DFT results

HSE06 (relaxed in HSE06) gives self-trapped holes (a peroxide at charge +2) in amorphous In-Ga-Zn oxide (In:Ga:Zn = 2:1:3) (electron chemical potential at the CBM, pristine-film reference) (remark: a learned potential made the glass; not checked against measurements, and a related check on crystals missed) a site-to-site scatter (1σ) in formation energy at the VBM, charge +2 of 0.37 eV.